Computed values

Formula	System	Functional	Remark	Effective correlation energy U for defect charge q = +1 [eV]	Effective correlation energy U for defect charge q = 0 [eV]	Effective correlation energy U for defect charge q = -1 [eV]
Si vacancy near the SiO$_2$ interface on both polar faces of 4H-SiC (model 4)	SiC side of interface 2 between C-face 4H-SiC(000$\bar{1}$) and SiO$_2$, depth 6.4 Å, site with bonds to 4 C	HSE06	one site in one model; the defect moves or rebonds away from this site; a broken-symmetry spin state; this method missed its lab check	0.74	0.17	0.30